First-principles data

We ran HSE12 on neutral antisite Y on the In sublattice (Y<sub>In</sub>) in intermetallic YZnIn<sub>2</sub> (space group P4/mmm, no. 123) (32-atom simulation cell) and found that its density of states within about 0.4 eV of the Fermi level is 0.323 states/eV per atom.

We ran DFT-PBEsol on TiNi3 (space group C2/m) (remark: doubtful: the average over energy may be far from the value at the Fermi level itself, and can even change the other way) and found that its density of states within about 0.4 eV of the Fermi level is 0.352 states/eV per atom.

When intermetallic AuCu (space group Pm-3m, no. 221) is calculated with hybrid DFT (HSE06), the density of states within about 0.4 eV of the Fermi level is 0.219 states/eV per atom.

When neutral antisite Sn on the Au sublattice (Sn<sub>Au</sub>) (4-fold site) in intermetallic BaAu<sub>2</sub>AlSn (space group P4/nmm, no. 129) (30-atom simulation cell) is calculated with hybrid DFT (HSE06), the density of states within about 0.4 eV of the Fermi level is 0.365 states/eV per atom.

When a neutral Ti monovacancy (V<sub>Ti</sub>) in intermetallic ZrTi<sub>2</sub>Fe<sub>3</sub> (space group P4/mmm, no. 123) (54-atom simulation cell) is calculated with HLE17 (remark: doubtful), the density of states within about 0.4 eV of the Fermi level is 0.573 states/eV per atom.

When a substitutional Ge impurity at the In site (Ge<sub>In</sub>) in intermetallic Hf<sub>3</sub>Zr<sub>3</sub>In (space group P6<sub>3</sub>/m, no. 176) (substitution level 1/4) is calculated with rev-vdW-DF2, the density of states within about 0.4 eV of the Fermi level is 0.992 states/eV per atom.

When neutral antisite Zr on the Rh sublattice (Zr<sub>Rh</sub>) in intermetallic Zr<sub>2</sub>MoRh (space group Fm-3m, no. 225) (32-atom simulation cell) is calculated with DFT (r2SCAN) (remark: doubtful), the density of states within about 0.4 eV of the Fermi level is 0.659 states/eV per atom.

When a neutral Sr monovacancy (V<sub>Sr</sub>) in Sr<sub>2</sub>Pd<sub>4</sub>GeAs<sub>3</sub> (space group P-4m2, no. 115) (30-atom simulation cell) is calculated with DFT (r2SCAN), the density of states within about 0.4 eV of the Fermi level is 0.506 states/eV per atom.

We ran rev-vdW-DF2 on Pb substituting for Nb in delta′-NbN (space group P63/mmc) (1 in 18) and found that its density of states within about 0.4 eV of the Fermi level is 0.260 states/eV per atom.

When a substitutional Pt impurity at the Au site (Pt<sub>Au</sub>) in intermetallic AuCu<sub>5</sub>Zn<sub>2</sub> (space group Pbam, no. 55) (substitution level 1/4) is calculated with HISS, the density of states within about 0.4 eV of the Fermi level is 0.203 states/eV per atom.

We ran vdW-DF3-opt1 on a neutral As monovacancy (V<sub>As</sub>) (site 2 of 2) in ordered La<sub>4</sub>As<sub>2.5</sub>P<sub>0.5</sub> (space group I-4, no. 82) (28-atom simulation cell) and found that its density of states within about 0.4 eV of the Fermi level is 0.915 states/eV per atom.

We ran hybrid DFT (HSE06) on HfZr5N6 (space group P-6m2) and found that its density of states within about 0.4 eV of the Fermi level is 0.196 states/eV per atom.